formula	space group	system	theory	remark	result
4H-carborundum	-	pair made of F substituting for C and Ga substituting for Si, 4H polytype, charge +1, spin 1/2, on the hexagonal site of Si and the quasi-cubic site of C, about C1 symmetry, nucleus: Si with 4 C at 1.87 to 1.90 Å, 2.92 Å from the atom with the most spin	DD-PBE0 on HSE06 geometries	this charge is never the stable one; rough, as it's sensitive to the k-mesh; the isotropic part lacks core polarization	²⁹Si Fermi contact term -38.9 MHz; A_dip(²⁹Si) (A∥ = A_iso + 2A_dip) -1.69 MHz
amorphous gallium zinc oxide with an atomic Ga:Zn ratio of 5:1	-	Ga atom (neighbours O at 1.84, 1.87, 1.92, 1.97 and 2.06 Å; nearest metal Ga at 2.76 Å; 4.27 Å from the defect) at interstitial H (charge 0; as unbonded H; nearest metals Zn at 2.4 Å, Ga at 2.6 Å, Ga at 2.7 Å, Ga at 2.7 Å and Ga at 2.8 Å)	HSE06 on r²SCAN geometries	a learned potential made the glass; this form is never the stable one in HSE06	s-channel spin population in the atom's projector augmented-wave sphere 0.001 electrons; l = 1 projected spin population in the atom's PAW augmentation sphere 0.002 electrons; atomic d spin population ρd within the PAW radius 0.001 electrons
Ga_Al substitutional defect near the Al2O3/GaN(0001) interface	-	4.9 Å into the amorphous Al2O3 from interface 2, the N face, (000-1), of GaN against Al2O3, at a site bonded to 5 O	hybrid DFT (HSE06)	one site in one model; this method missed its lab check	Fermi contact coupling of 69Ga at the atom carrying the most spin, charge state -1 4513.6 MHz
V_O + 2H defect close to the orthorhombic Hf0.5Zr0.5O2(100)/amorphous SiO2 interface	-	3.0 Å into the orthorhombic Hf0.5Zr0.5O2 from interface 1	DFT (r2SCAN)	one site in one model; the same calculation in HSE06 missed its lab check	ε(+2/0) above the valence band of orthorhombic-phase Hf0.5Zr0.5O2 2.74 eV; ε(0/-1) above the valence band of orthorhombic-phase Hf0.5Zr0.5O2 4.31 eV
reaction Si2H6* → 2 SiH3* on Si-terminated tetragonal WSi2(112) precovered with 4.0 N(CH3)2 per nm²	-	1.24 nm² cell	rev-vdW-DF2	this method missed its lab check on clean surfaces' barriers; DFT didn't follow the whole path	forward barrier Ea,fwd, referenced to the adsorbed reactant 1.20 eV; reverse Ea relative to isolated adsorbed products 1.81 eV; apparent activation energy relative to the gas-phase reactant 0.86 eV; change in transition-state energy from the clean surface, with both energies relative to the gas 0.70 eV
reaction HI* → H* + I* on Ru/Si-terminated CsCl-type RuSi(110) precovered with 5.1 I per nm²	-	0.97 nm² cell	rev-vdW-DF2	this method missed its lab check on clean surfaces' barriers; the layer rearranges into a higher form than its reference, and a lower one may exist	reverse Ea relative to isolated adsorbed products 0.52 eV
a-SiO2 surface at a coverage of 4.1 OH/nm²	-	band of the Si-O stretch of OH bonded to Si (3 modes per cell) at the reacting site before the step O-H* + O-Hf(OH)3* → (O)2Hf(OH)2* + H2O (earlier: HfCl4 binds at O-H and loses Cl as HCl, then H2O replaces the grafted group's Cl with OH, releasing HCl (three times)), 1.5 nm² cell	rev-vdW-DF2	such values missed their lab check in r2SCAN+rVV10; one small patch, and a learned potential made the glass	intensity-weighted mean harmonic frequency 948 cm^-1
carbon	Fd-3m, #227	pair made of a substitutional As dopant and a substitutional Be dopant, charge -1	DFT (r2SCAN)	such values missed their lab check; one k-point can split like atoms by about 0.3 eV	initial-state C 1s BE shift vs. the perfect crystal (avg. of 3 atoms, 1.9 Å from defect center) -3.17 eV; initial-state C 1s BE shift vs. the perfect crystal (avg. of 3 atoms, 2.3 Å from defect center) -1.19 eV; initial-state C 1s BE shift vs. the perfect crystal (avg. of 5 atoms, 2.6 Å from defect center) -0.96 eV; initial-state C 1s BE shift vs. the perfect crystal (avg. of 3 atoms, 3.0 Å from defect center) -1.02 eV
molybdenum mononitride	Pnma, #62	S bound to the Mo vacancy, S next to 5 Mo and 4 N, host N displaced off the lattice sites	DFT (r2SCAN)	-	shortest sulfur-molybdenum distance 2.30 Å; shortest sulfur-nitrogen distance 2.74 Å; distance from S to the nearest ideal N lattice site (vacant) 0.25 Å; S displacement from the center of the nearest Mo vacancy 1.9 Å
bare monoclinic HfO2(-111)	-	F atom (bonded to B) of intact adsorbed BF3, coverage 0.76 per nm²	r²SCAN ΔSCF on r²SCAN+rVV10 geometries	not checked against measurements	F 1s core-electron binding energy shift (ΔCEBE) relative to F bound to B in an isolated BF3 molecule -3.52 eV; initial-state term of ΔEB(F 1s) relative to F attached to B in BF3 gas -2.00 eV; F 1s core-level shift minus its initial-state part, relative to F bonded to B in gas-phase BF3 -1.52 eV
beta-Si3N4	P63/m	Os on Si's site, charge -1, spin 1/2, about Cs symmetry, nucleus: Si with 4 N at 1.68 to 1.76 Å, 2.97 Å from the atom with the most spin, mean of 2 alike	r²SCAN on HSE06 geometries	-	net spin within the atom's Voronoi cell 0.010 electrons
MoOF4(g) + (CH3)3CNH2(g) → MoO((CH3)3CNH)F3(g) + HF(g)	-	-	PBE0-D3(BJ)//ωB97X-D3(BJ)	the same calculation in ωB97M-V missed its lab check on transition metals' reaction enthalpies	enthalpy change from reactants to products at 298 K 3.4 kJ/mol
the reaction Ni(CH2CHCH2)2* → Ni(CH2CHCH2)(CH2CHCH)* + H* on Si-terminated NiSi2(111) precovered with 15.6 Ni per nm²	-	1.15 nm² cell	RPBE//rev-vdW-DF2	an adsorbed state may be short-lived; the barrier may be too low, as DFT didn't follow the whole path	forward barrier Ea,fwd, referenced to the adsorbed reactant 0.59 eV
amorphous gallium zinc oxide with an atomic Ga:Zn ratio of 1:5	-	O atom (bonded to 1 Ga and 3 Zn at 1.93 to 2.07 Å), defect-free, quenched sample 3	r²SCAN with semicore states	such values missed their lab check; a learned potential made the glass	oxygen-17 quadrupolar coupling C_Q -2.48 MHz
bare Ag(111)	-	ordered monolayer of the carboxylic acid C3H6O2 (R-COOH → RCOO* + ½ H2, R = ethyl), 3.97 molecules per nm², 2 per cell	BEEF-vdW on rev-vdW-DF2 geometries	not checked against measurements	energy of reaction per attached molecule starting from the unfunctionalised substrate and the gas (negative if downhill) -0.17 eV; WF of the uncoated surface 4.67 eV
Sb_3 cluster on the clean Ta-terminated θ-TaN(0001) surface	-	lowest flat-lying form	DFT-PBEsol	-	shortest Sb-Sb distance in the cluster 3.36 Å; distance to the nearest surface Ta atom 2.79 Å; cluster net charge from Bader analysis -1.25 e; total Hirshfeld spin moment of the cluster 0.0 μB; adhesion energy of the cluster to the support, without cluster relaxation energy (positive = attractive) 12.87 eV
wolfram	Im-3m, #229	ordered substitutional alloy with Sb occupying 1/16 of the W sites, neutral W15Sb cell of symmetry Pm-3m, in tension along [100], other stresses relaxed	DFT (r2SCAN)	-	d(W–W) (most elongated W–W bond, tensile strain ε = 0%) 3.229 Å; d(W–W) (most elongated W–W bond, tensile strain ε = 1%) 3.265 Å; d(W–W) (most elongated W–W bond, tensile strain ε = 2.5%) 3.318 Å; d(W–W) (most elongated W–W bond, tensile strain ε = 5%) 3.408 Å; d(W–W) (most elongated W–W bond, tensile strain ε = 7.5%) 3.501 Å; d(W–W) (most elongated W–W bond, tensile strain ε = 10%) 3.594 Å
hafnium zirconate	P-1, #2	Ca substituting for Zr, an ordered alloy	DD-RSH-CAM	-	Ca–O nearest-neighbour bond length for charge +2 2.16 Å; Ca off-site displacement, q = +2 0.24 Å; Ca–O nearest-neighbour bond length for charge +1 2.16 Å; Ca off-site displacement, q = +1 0.27 Å; Ca–O nearest-neighbour bond length for charge 0 2.21 Å; Ca off-site displacement, q = 0 0.21 Å
In-Ga-Zn oxide (amorphous, 2:1:1 metal atomic ratio)	-	O atom (of a hydroxyl; neighbours Ga at 1.89 Å (which has 4 O), In at 2.22 Å (6 O); H at 0.966 Å; 0.97 Å from the defect) at interstitial H (charge +1; as a hydroxyl; nearest metals Ga at 2.5 Å, In at 2.7 Å, In at 3.0 Å, In at 3.3 Å and Zn at 3.5 Å), 1 eV broadening, energy scale calibrated to ZnO's measured peak	r²SCAN with a full core hole	such values missed their lab check; a learned potential made the glass	O K-edge absorption onset at a cross section of 0.25 Mb 533.95 eV; centre of gravity of the oxygen K-edge X-ray absorption spectrum over 528–548 eV 539.40 eV; O K-edge XAS peak position (1st of 2 peaks) 535.7 eV; O K-edge XAS peak position (peak 2 of 2) 541.0 eV
Hf0.5Zr0.5O2:(Ge,Ce) in the polar Pca2₁ phase, on 3.12% and 3.12% of cation sites respectively	-	stress-free, one quasi-random Hf15Zr15GeCeO64 cell, uniform polarization reversal with oxygen crossing the cation planes, through Pbcm	DFT (r2SCAN)	not checked against measurements	energy barrier to polarisation reversal, ΔEb 163.7 meV per formula unit; energy of the switched state referenced to the as-built state, dopants staying on the same sites 1.5 meV per formula unit; spontaneous polarisation along c, taken as half the switched charge 73.5 μC/cm2
3-atom platinum nucleus on the surface of monolayer MoSe2	-	lowest form found, unreacted with the surface	rev-vdW-DF2	the same calculation in r2SCAN+rVV10 missed its lab check	energy gain per atom on clustering of isolated adatoms (positive if clustering is favourable) 0.58 eV; dissociation energy for loss of one atom as an isolated adatom 1.47 eV; formation energy per atom relative to the bulk metal 2.38 eV
wurtzite aluminium nitride	-	pair made of Y substituting for Al and a N self-interstitial, charge 0, spin 1/2, about Cs symmetry, nucleus: Al with 5 N at 1.88 to 1.91 Å, 1.9 Å from the atom with the most spin	DD-PBE0 on HSE06 geometries	-	²⁷Al quadrupolar coupling constant 7.54 MHz; net spin within the atom's Voronoi cell -0.005 electrons
antipolar orthorhombic (Pbca) ZrO2 doped with 18.8 cat.% Pr, charge-compensated by oxygen vacancies on 4.69% of the O sites	-	stress-free, one quasi-random Zr26Pr6O61 cell	r²SCAN+rVV10	-	mean Bader charge on Pr atoms 2.22 e; mean Bader charge on Zr atoms 2.67 e; mean Bader charge on O atoms -1.36 e
alpha-gallium mononitride	-	pair made of Mn substituting for Ga and Sn substituting for Ga, charge +1, spin 2, about C1 symmetry, nucleus: Ga with 4 N at 1.94 to 1.95 Å, 3.11 Å from the atom with the most spin	DD-PBE0 on HSE06 geometries	the isotropic part lacks core polarization	Fermi contact term for ⁶⁹Ga 15.2 MHz; axial hyperfine coupling constant b of ⁶⁹Ga (with A∥ = a + 2b) 0.99 MHz